compound	space group	functional	result
IrCs3O5	P4/mbm, No. 127	r²SCAN	site magnetic moment (max.) 0.99 μ_B; saturation magnetization 0.11 T
CrAu2F7	C2/m, No. 12	r2SCAN+U	site magnetic moment (max.) 2.38 μ_B; saturation magnetization 0.00 T; ferromagnetic stabilization energy relative to the lowest competing magnetic order -32 meV per magnetic atom